compound; method; remark; energy of the substitutional Ta above the most stable state of Ta there [eV]; energy of the pair of substitutional Ta and a vacancy on Mo sites above the most stable state of Ta there [eV]; energy of the Ta interstitial or interstitialcy above the most stable state of Ta there [eV]
Ta diffusion along the Σ3 (111)[1-10] symmetric tilt grain boundary in bcc Mo; RPBE; the same calculation in r2SCAN missed its lab check; 0.00; 0.85; 0.89